First-principles data

r2SCAN+rVV10 run on amorphous Si3N4 with surface densities of 4.3 F per nm² and 4.3 NH per nm², surface Si atom (bonded to 4 N, and to N of the adsorbate; 1.4 Å below the adsorbate-free surface's top heavy atom) beside intact adsorbed Hf(NMe2)4, at a coverage of 0.86/nm² (remark: one small patch, and a learned potential made the glass; the surface is metastable, as it has a lower form) finished: distance from Si to its nearest bonded N neighbour = 1.80 angstrom, length of the longest silicon–nitrogen bond = 1.93 angstrom, Si(surface)-N(adsorbate) bond distance = 1.96 angstrom